First-principles data

## CrHO2 (space group Pm, monoclinic)
GGA-PBEsol results
minimum first-shell distance around Cr: 1.975 Å
maximum first-shell Cr–neighbour separation r_max: 1.982 Å

## CrO2Pt (space group C2/m, monoclinic)
GGA-PBE results
minimum first-shell distance around Cr: 1.982 Å
maximum first-shell Cr–neighbour separation r_max: 1.982 Å

## Cr2Te4V (space group C2/m, monoclinic)
GGA-PBEsol results
minimum first-shell distance around Cr: 2.666 Å
maximum first-shell Cr–neighbour separation r_max: 2.979 Å